[r²SCAN] Li7 Nb1 O6 [R3]: a-axis lattice thermal conductivity at 300 K (r2SCAN, phonon BTE) = 3.38 W/m·K, r2SCAN lattice thermal conductivity κ_L in the b direction at 300 K from the phonon Boltzmann equation = 3.38 W/m·K, κ_L,c(300 K) from DFT (r2SCAN) + phonon BTE = 4.65 W/m·K, κ-weighted median phonon MFP (r2SCAN, BTE, 300 K) = 18.8 nm, direction-averaged phonon thermal conductivity of the isotopically pure crystal at 300 K from the Boltzmann transport equation with r2SCAN = 3.81 W/m·K, proportion of heat-carrying phonon scattering due to four-phonon interactions in an r2SCAN BTE calculation at 300 K = 8.5 %
[r²SCAN] Y2O2Se (yttrium oxyselenide) [P-3m1]: a-axis lattice thermal conductivity at 300 K (r2SCAN, phonon BTE) = 15.76 W/m·K, r2SCAN lattice thermal conductivity κ_L in the b direction at 300 K from the phonon Boltzmann equation = 15.76 W/m·K, κ_L,c(300 K) from DFT (r2SCAN) + phonon BTE = 13.60 W/m·K, κ-weighted median phonon MFP (r2SCAN, BTE, 300 K) = 39.1 nm, direction-averaged phonon thermal conductivity of the isotopically pure crystal at 300 K from the Boltzmann transport equation with r2SCAN = 15.68 W/m·K, proportion of heat-carrying phonon scattering due to four-phonon interactions in an r2SCAN BTE calculation at 300 K = 4.8 %
[r2SCAN+rVV10] Cd2 S3 Te1 Zn2 [C2]: a-axis lattice thermal conductivity at 300 K (r2SCAN, phonon BTE) = 6.27 W/m·K, r2SCAN lattice thermal conductivity κ_L in the b direction at 300 K from the phonon Boltzmann equation = 6.35 W/m·K, κ_L,c(300 K) from DFT (r2SCAN) + phonon BTE = 6.79 W/m·K, κ-weighted median phonon MFP (r2SCAN, BTE, 300 K) = 140.7 nm, direction-averaged phonon thermal conductivity of the isotopically pure crystal at 300 K from the Boltzmann transport equation with r2SCAN = 6.69 W/m·K, proportion of heat-carrying phonon scattering due to four-phonon interactions in an r2SCAN BTE calculation at 300 K = 19.9 %
[r²SCAN] Ge1 La1 O6 Sb1 [P312]: a-axis lattice thermal conductivity at 300 K (r2SCAN, phonon BTE) = 10.05 W/m·K, r2SCAN lattice thermal conductivity κ_L in the b direction at 300 K from the phonon Boltzmann equation = 10.05 W/m·K, κ_L,c(300 K) from DFT (r2SCAN) + phonon BTE = 7.56 W/m·K, κ-weighted median phonon MFP (r2SCAN, BTE, 300 K) = 30.2 nm, direction-averaged phonon thermal conductivity of the isotopically pure crystal at 300 K from the Boltzmann transport equation with r2SCAN = 9.28 W/m·K, proportion of heat-carrying phonon scattering due to four-phonon interactions in an r2SCAN BTE calculation at 300 K = 4.0 %
[r2SCAN+rVV10] Ga2S3 (gallium(III) sulfide) [P-3m1]: a-axis lattice thermal conductivity at 300 K (r2SCAN, phonon BTE) = 6.17 W/m·K, r2SCAN lattice thermal conductivity κ_L in the b direction at 300 K from the phonon Boltzmann equation = 6.17 W/m·K, κ_L,c(300 K) from DFT (r2SCAN) + phonon BTE = 1.00 W/m·K, κ-weighted median phonon MFP (r2SCAN, BTE, 300 K) = 22.1 nm, direction-averaged phonon thermal conductivity of the isotopically pure crystal at 300 K from the Boltzmann transport equation with r2SCAN = 4.48 W/m·K, proportion of heat-carrying phonon scattering due to four-phonon interactions in an r2SCAN BTE calculation at 300 K = 13.9 %
[r2SCAN+D4] Ge1 S1 Te1 [P21/c]: a-axis lattice thermal conductivity at 300 K (r2SCAN, phonon BTE) = 1.05 W/m·K, r2SCAN lattice thermal conductivity κ_L in the b direction at 300 K from the phonon Boltzmann equation = 1.89 W/m·K, κ_L,c(300 K) from DFT (r2SCAN) + phonon BTE = 2.94 W/m·K, proportion of heat-carrying phonon scattering due to four-phonon interactions in an r2SCAN BTE calculation at 300 K = 11.0 %, κ-weighted median phonon MFP (r2SCAN, BTE, 300 K) = 30.9 nm, direction-averaged phonon thermal conductivity of the isotopically pure crystal at 300 K from the Boltzmann transport equation with r2SCAN = 2.01 W/m·K
[r²SCAN] Ruddlesden-Popper Ba2ZrO4: a-axis lattice thermal conductivity at 300 K (r2SCAN, phonon BTE) = 3.93 W/m·K, r2SCAN lattice thermal conductivity κ_L in the b direction at 300 K from the phonon Boltzmann equation = 3.93 W/m·K, κ_L,c(300 K) from DFT (r2SCAN) + phonon BTE = 2.98 W/m·K, κ-weighted median phonon MFP (r2SCAN, BTE, 300 K) = 11.1 nm, direction-averaged phonon thermal conductivity of the isotopically pure crystal at 300 K from the Boltzmann transport equation with r2SCAN = 3.63 W/m·K, proportion of heat-carrying phonon scattering due to four-phonon interactions in an r2SCAN BTE calculation at 300 K = 17.6 %
[r²SCAN] Zr3WN6 [Cmc21]: a-axis lattice thermal conductivity at 300 K (r2SCAN, phonon BTE) = 7.06 W/m·K, r2SCAN lattice thermal conductivity κ_L in the b direction at 300 K from the phonon Boltzmann equation = 4.64 W/m·K, κ_L,c(300 K) from DFT (r2SCAN) + phonon BTE = 7.72 W/m·K, κ-weighted median phonon MFP (r2SCAN, BTE, 300 K) = 45.4 nm, direction-averaged phonon thermal conductivity of the isotopically pure crystal at 300 K from the Boltzmann transport equation with r2SCAN = 6.52 W/m·K, proportion of heat-carrying phonon scattering due to four-phonon interactions in an r2SCAN BTE calculation at 300 K = 3.1 %
[r2SCAN+rVV10] Sc2GaS [Cmcm] (remark: without scattering by electrons; metallic, and in good metals electrons carry most of the heat; the lattice part leaves out scattering by electrons, so may be too high): a-axis lattice thermal conductivity at 300 K (r2SCAN, phonon BTE) = 13.65 W/m·K, r2SCAN lattice thermal conductivity κ_L in the b direction at 300 K from the phonon Boltzmann equation = 8.23 W/m·K, κ_L,c(300 K) from DFT (r2SCAN) + phonon BTE = 15.65 W/m·K, direction-averaged phonon thermal conductivity of the isotopically pure crystal at 300 K from the Boltzmann transport equation with r2SCAN = 12.70 W/m·K, largest principal value of the r2SCAN BTE lattice thermal conductivity tensor at 300 K = 15.65 W/m·K
[r²SCAN] sulvanite Cu3NbSe4 [P-43m]: a-axis lattice thermal conductivity at 300 K (r2SCAN, phonon BTE) = 5.63 W/m·K, r2SCAN lattice thermal conductivity κ_L in the b direction at 300 K from the phonon Boltzmann equation = 5.63 W/m·K, κ_L,c(300 K) from DFT (r2SCAN) + phonon BTE = 5.63 W/m·K, κ-weighted median phonon MFP (r2SCAN, BTE, 300 K) = 91.5 nm, direction-averaged phonon thermal conductivity of the isotopically pure crystal at 300 K from the Boltzmann transport equation with r2SCAN = 5.72 W/m·K, proportion of heat-carrying phonon scattering due to four-phonon interactions in an r2SCAN BTE calculation at 300 K = 11.0 %
[r²SCAN] Ruddlesden–Popper Ba3Sn2O7: a-axis lattice thermal conductivity at 300 K (r2SCAN, phonon BTE) = 6.30 W/m·K, r2SCAN lattice thermal conductivity κ_L in the b direction at 300 K from the phonon Boltzmann equation = 6.30 W/m·K, κ_L,c(300 K) from DFT (r2SCAN) + phonon BTE = 3.35 W/m·K, κ-weighted median phonon MFP (r2SCAN, BTE, 300 K) = 35.0 nm, direction-averaged phonon thermal conductivity of the isotopically pure crystal at 300 K from the Boltzmann transport equation with r2SCAN = 5.34 W/m·K, proportion of heat-carrying phonon scattering due to four-phonon interactions in an r2SCAN BTE calculation at 300 K = 8.6 %
[r²SCAN] Th3WN6 [Cmc21]: a-axis lattice thermal conductivity at 300 K (r2SCAN, phonon BTE) = 5.17 W/m·K, r2SCAN lattice thermal conductivity κ_L in the b direction at 300 K from the phonon Boltzmann equation = 3.85 W/m·K, κ_L,c(300 K) from DFT (r2SCAN) + phonon BTE = 6.57 W/m·K, κ-weighted median phonon MFP (r2SCAN, BTE, 300 K) = 79.0 nm, direction-averaged phonon thermal conductivity of the isotopically pure crystal at 300 K from the Boltzmann transport equation with r2SCAN = 5.20 W/m·K, proportion of heat-carrying phonon scattering due to four-phonon interactions in an r2SCAN BTE calculation at 300 K = 4.6 %
[r2SCAN+rVV10] Ga1 P1 Si1 [Imm2]: a-axis lattice thermal conductivity at 300 K (r2SCAN, phonon BTE) = 54.12 W/m·K, r2SCAN lattice thermal conductivity κ_L in the b direction at 300 K from the phonon Boltzmann equation = 47.74 W/m·K, κ_L,c(300 K) from DFT (r2SCAN) + phonon BTE = 47.16 W/m·K, κ-weighted median phonon MFP (r2SCAN, BTE, 300 K) = 678.2 nm, direction-averaged phonon thermal conductivity of the isotopically pure crystal at 300 K from the Boltzmann transport equation with r2SCAN = 51.13 W/m·K, proportion of heat-carrying phonon scattering due to four-phonon interactions in an r2SCAN BTE calculation at 300 K = 5.8 %
[r2SCAN+rVV10] Ge2 Hg1 Mg1 P4 [I-4]: a-axis lattice thermal conductivity at 300 K (r2SCAN, phonon BTE) = 6.15 W/m·K, r2SCAN lattice thermal conductivity κ_L in the b direction at 300 K from the phonon Boltzmann equation = 6.15 W/m·K, κ_L,c(300 K) from DFT (r2SCAN) + phonon BTE = 5.39 W/m·K, κ-weighted median phonon MFP (r2SCAN, BTE, 300 K) = 117.5 nm, direction-averaged phonon thermal conductivity of the isotopically pure crystal at 300 K from the Boltzmann transport equation with r2SCAN = 6.05 W/m·K, proportion of heat-carrying phonon scattering due to four-phonon interactions in an r2SCAN BTE calculation at 300 K = 14.9 %
[r²SCAN] Ag2 Be1 Si1 Te4 [I-4]: a-axis lattice thermal conductivity at 300 K (r2SCAN, phonon BTE) = 1.65 W/m·K, r2SCAN lattice thermal conductivity κ_L in the b direction at 300 K from the phonon Boltzmann equation = 1.65 W/m·K, κ_L,c(300 K) from DFT (r2SCAN) + phonon BTE = 1.39 W/m·K, κ-weighted median phonon MFP (r2SCAN, BTE, 300 K) = 54.9 nm, direction-averaged phonon thermal conductivity of the isotopically pure crystal at 300 K from the Boltzmann transport equation with r2SCAN = 1.58 W/m·K, proportion of heat-carrying phonon scattering due to four-phonon interactions in an r2SCAN BTE calculation at 300 K = 20.4 %
[r2SCAN+rVV10] CuMgGaTe3 [Cm]: a-axis lattice thermal conductivity at 300 K (r2SCAN, phonon BTE) = 6.87 W/m·K, r2SCAN lattice thermal conductivity κ_L in the b direction at 300 K from the phonon Boltzmann equation = 8.81 W/m·K, κ_L,c(300 K) from DFT (r2SCAN) + phonon BTE = 6.85 W/m·K, κ-weighted median phonon MFP (r2SCAN, BTE, 300 K) = 105.5 nm, direction-averaged phonon thermal conductivity of the isotopically pure crystal at 300 K from the Boltzmann transport equation with r2SCAN = 7.73 W/m·K, proportion of heat-carrying phonon scattering due to four-phonon interactions in an r2SCAN BTE calculation at 300 K = 16.5 %
[r2SCAN+rVV10] tetradymite (Bi2Te2S): a-axis lattice thermal conductivity at 300 K (r2SCAN, phonon BTE) = 2.71 W/m·K, r2SCAN lattice thermal conductivity κ_L in the b direction at 300 K from the phonon Boltzmann equation = 2.71 W/m·K, κ_L,c(300 K) from DFT (r2SCAN) + phonon BTE = 0.79 W/m·K, κ-weighted median phonon MFP (r2SCAN, BTE, 300 K) = 33.0 nm, direction-averaged phonon thermal conductivity of the isotopically pure crystal at 300 K from the Boltzmann transport equation with r2SCAN = 2.08 W/m·K, proportion of heat-carrying phonon scattering due to four-phonon interactions in an r2SCAN BTE calculation at 300 K = 11.0 %
[r²SCAN] Al2 O7 Si2 [C2/c]: a-axis lattice thermal conductivity at 300 K (r2SCAN, phonon BTE) = 21.26 W/m·K, r2SCAN lattice thermal conductivity κ_L in the b direction at 300 K from the phonon Boltzmann equation = 20.09 W/m·K, κ_L,c(300 K) from DFT (r2SCAN) + phonon BTE = 23.60 W/m·K, κ-weighted median phonon MFP (r2SCAN, BTE, 300 K) = 138.8 nm, direction-averaged phonon thermal conductivity of the isotopically pure crystal at 300 K from the Boltzmann transport equation with r2SCAN = 21.87 W/m·K, proportion of heat-carrying phonon scattering due to four-phonon interactions in an r2SCAN BTE calculation at 300 K = 7.7 %
[r2SCAN+D4] AlS (aluminum monosulfide) [R3m]: a-axis lattice thermal conductivity at 300 K (r2SCAN, phonon BTE) = 61.98 W/m·K, r2SCAN lattice thermal conductivity κ_L in the b direction at 300 K from the phonon Boltzmann equation = 61.98 W/m·K, κ_L,c(300 K) from DFT (r2SCAN) + phonon BTE = 2.33 W/m·K, proportion of heat-carrying phonon scattering due to four-phonon interactions in an r2SCAN BTE calculation at 300 K = 10.4 %, κ-weighted median phonon MFP (r2SCAN, BTE, 300 K) = 119.3 nm, direction-averaged phonon thermal conductivity of the isotopically pure crystal at 300 K from the Boltzmann transport equation with r2SCAN = 42.95 W/m·K
[r²SCAN] Y6IrO12 [R-3] (remark: without scattering by spins): a-axis lattice thermal conductivity at 300 K (r2SCAN, phonon BTE) = 5.01 W/m·K, r2SCAN lattice thermal conductivity κ_L in the b direction at 300 K from the phonon Boltzmann equation = 5.01 W/m·K, κ_L,c(300 K) from DFT (r2SCAN) + phonon BTE = 6.39 W/m·K, direction-averaged phonon thermal conductivity of the isotopically pure crystal at 300 K from the Boltzmann transport equation with r2SCAN = 5.47 W/m·K, largest principal value of the r2SCAN BTE lattice thermal conductivity tensor at 300 K = 6.39 W/m·K
[r²SCAN] Ca4 O6 Ru1 [R-3c] (remark: without scattering by spins): a-axis lattice thermal conductivity at 300 K (r2SCAN, phonon BTE) = 4.09 W/m·K, r2SCAN lattice thermal conductivity κ_L in the b direction at 300 K from the phonon Boltzmann equation = 4.09 W/m·K, κ_L,c(300 K) from DFT (r2SCAN) + phonon BTE = 6.96 W/m·K, direction-averaged phonon thermal conductivity of the isotopically pure crystal at 300 K from the Boltzmann transport equation with r2SCAN = 5.08 W/m·K, largest principal value of the r2SCAN BTE lattice thermal conductivity tensor at 300 K = 6.96 W/m·K
[r2SCAN+rVV10] Cd2 S1 Te3 Zn2 [C2]: a-axis lattice thermal conductivity at 300 K (r2SCAN, phonon BTE) = 4.48 W/m·K, r2SCAN lattice thermal conductivity κ_L in the b direction at 300 K from the phonon Boltzmann equation = 4.70 W/m·K, κ_L,c(300 K) from DFT (r2SCAN) + phonon BTE = 4.83 W/m·K, κ-weighted median phonon MFP (r2SCAN, BTE, 300 K) = 111.5 nm, direction-averaged phonon thermal conductivity of the isotopically pure crystal at 300 K from the Boltzmann transport equation with r2SCAN = 4.78 W/m·K, proportion of heat-carrying phonon scattering due to four-phonon interactions in an r2SCAN BTE calculation at 300 K = 20.0 %
[r²SCAN] Ga2 Ge1 O5 [I41/amd]: a-axis lattice thermal conductivity at 300 K (r2SCAN, phonon BTE) = 5.53 W/m·K, r2SCAN lattice thermal conductivity κ_L in the b direction at 300 K from the phonon Boltzmann equation = 5.53 W/m·K, κ_L,c(300 K) from DFT (r2SCAN) + phonon BTE = 2.20 W/m·K, κ-weighted median phonon MFP (r2SCAN, BTE, 300 K) = 6.1 nm, direction-averaged phonon thermal conductivity of the isotopically pure crystal at 300 K from the Boltzmann transport equation with r2SCAN = 4.43 W/m·K, proportion of heat-carrying phonon scattering due to four-phonon interactions in an r2SCAN BTE calculation at 300 K = 18.2 %
[r²SCAN] La3Al5O12 garnet: a-axis lattice thermal conductivity at 300 K (r2SCAN, phonon BTE) = 7.52 W/m·K, r2SCAN lattice thermal conductivity κ_L in the b direction at 300 K from the phonon Boltzmann equation = 7.52 W/m·K, κ_L,c(300 K) from DFT (r2SCAN) + phonon BTE = 7.52 W/m·K, κ-weighted median phonon MFP (r2SCAN, BTE, 300 K) = 170.7 nm, direction-averaged phonon thermal conductivity of the isotopically pure crystal at 300 K from the Boltzmann transport equation with r2SCAN = 7.80 W/m·K, proportion of heat-carrying phonon scattering due to four-phonon interactions in an r2SCAN BTE calculation at 300 K = 5.6 %